Compound	Symmetry	Method	Result
SrMgTe2	R-3m	r2SCAN+rVV10	average partial charge on strontium by Bader partitioning 1.46 e; average partial charge on magnesium by Bader partitioning 1.65 e; average partial charge on tellurium by Bader partitioning -1.56 e
rhombohedral In6GeBr8	R-3	r2SCAN+rVV10	average partial charge on indium by Bader partitioning 0.71 e; average partial charge on germanium by Bader partitioning 0.98 e; average partial charge on bromine by Bader partitioning -0.66 e
tetragonal FePt5Ag2	I4/mmm	r2SCAN	average partial charge on iron by Bader partitioning 1.06 e; average partial charge on platinum by Bader partitioning -0.30 e; average partial charge on silver by Bader partitioning 0.21 e
Ti2Pt2In	P4/mbm	r2SCAN	average partial charge on titanium by Bader partitioning 1.56 e; average partial charge on platinum by Bader partitioning -1.62 e; average partial charge on indium by Bader partitioning 0.12 e
tetragonal ZrVAl6	P4/mmm	r2SCAN	average partial charge on zirconium by Bader partitioning 0.79 e; average partial charge on vanadium by Bader partitioning 0.07 e; average partial charge on aluminum by Bader partitioning -0.14 e
cubic HfNiPtAl	F-43m	r2SCAN	average partial charge on hafnium by Bader partitioning 1.75 e; average partial charge on nickel by Bader partitioning -0.81 e; average partial charge on platinum by Bader partitioning -2.52 e; average partial charge on aluminum by Bader partitioning 1.59 e
rhombohedral PbAl2Sb2O7	R32	r2SCAN	average partial charge on lead by Bader partitioning 1.54 e; average partial charge on aluminum by Bader partitioning 2.56 e; average partial charge on antimony by Bader partitioning 1.87 e; average partial charge on oxygen by Bader partitioning -1.49 e
tetragonal YIr4Si2	P4_2/mnm	r2SCAN	average partial charge on yttrium by Bader partitioning 1.83 e; average partial charge on iridium by Bader partitioning -0.95 e; average partial charge on silicon by Bader partitioning 0.99 e
monoclinic Mn2FeGeC	C2/m	r2SCAN	average partial charge on manganese by Bader partitioning 0.82 e; average partial charge on iron by Bader partitioning 0.58 e; average partial charge on germanium by Bader partitioning -0.63 e; average partial charge on carbon by Bader partitioning -1.59 e
tetragonal Ba2AgSn7	P-4m2	r2SCAN	average partial charge on barium by Bader partitioning 1.32 e; average partial charge on silver by Bader partitioning -0.42 e; average partial charge on tin by Bader partitioning -0.32 e
cubic Tl4CaCd3F12	Im-3m	r2SCAN	average partial charge on thallium by Bader partitioning 0.88 e; average partial charge on calcium by Bader partitioning 1.66 e; average partial charge on cadmium by Bader partitioning 1.50 e; average partial charge on fluorine by Bader partitioning -0.81 e
cubic TiVMoGa	F-43m	r2SCAN	average partial charge on titanium by Bader partitioning 1.17 e; average partial charge on vanadium by Bader partitioning 0.65 e; average partial charge on molybdenum by Bader partitioning -0.95 e; average partial charge on gallium by Bader partitioning -0.88 e
Sc6AgTe2	Pnma	r2SCAN	average partial charge on scandium by Bader partitioning 0.99 e; average partial charge on silver by Bader partitioning -2.58 e; average partial charge on tellurium by Bader partitioning -1.68 e
ThSiO4	I41/amd	r2SCAN	average partial charge on thorium by Bader partitioning 2.89 e; average partial charge on silicon by Bader partitioning 3.31 e; average partial charge on oxygen by Bader partitioning -1.55 e
tetragonal MgPt7Sb2P2	I4/mmm	r2SCAN	average partial charge on magnesium by Bader partitioning 1.67 e; average partial charge on platinum by Bader partitioning -0.52 e; average partial charge on antimony by Bader partitioning 0.68 e; average partial charge on phosphorus by Bader partitioning 0.31 e
monoclinic Ti4V3	P2_1/m	r2SCAN	average partial charge on titanium by Bader partitioning 0.48 e; average partial charge on vanadium by Bader partitioning -0.64 e
Ba6Sn2NS	Fm-3m	r2SCAN+rVV10	average partial charge on barium by Bader partitioning 1.23 e; average partial charge on tin by Bader partitioning -2.01 e; average partial charge on nitrogen by Bader partitioning -1.89 e; average partial charge on sulfur by Bader partitioning -1.49 e
hexagonal Ta2Fe3Ir	P6_3/mmc	r2SCAN	average partial charge on tantalum by Bader partitioning 1.04 e; average partial charge on iron by Bader partitioning -0.10 e; average partial charge on iridium by Bader partitioning -1.78 e
rhombohedral strontium cobaltate (SrCoO3)	R-3m	r2SCAN+U	average partial charge on strontium by Bader partitioning 1.63 e; average partial charge on cobalt by Bader partitioning 1.75 e; average partial charge on oxygen by Bader partitioning -1.13 e
HfZr2Zn2	P4/mbm	r2SCAN	average partial charge on hafnium by Bader partitioning 0.49 e; average partial charge on zirconium by Bader partitioning 1.13 e; average partial charge on zinc by Bader partitioning -1.37 e
rhombohedral Mg4Pt3	R-3m	r2SCAN	average partial charge on magnesium by Bader partitioning 1.59 e; average partial charge on platinum by Bader partitioning -2.12 e
monoclinic La4P2SeBr	P2/m	r2SCAN+rVV10	average partial charge on lanthanum by Bader partitioning 1.55 e; average partial charge on phosphorus by Bader partitioning -1.92 e; average partial charge on selenium by Bader partitioning -1.45 e; average partial charge on bromine by Bader partitioning -0.90 e
monoclinic Sc2Cr2C3	C2/m	r2SCAN	average partial charge on scandium by Bader partitioning 1.65 e; average partial charge on chromium by Bader partitioning 0.99 e; average partial charge on carbon by Bader partitioning -1.76 e
monoclinic Ca2ZnAl2	C2/m	r2SCAN	average partial charge on calcium by Bader partitioning 1.33 e; average partial charge on zinc by Bader partitioning -1.28 e; average partial charge on aluminum by Bader partitioning -0.69 e